Calculated properties

crystal	space group	functional	K_0 [GPa]
RbBS2	R-3c, no. 167	r²SCAN+rVV10	19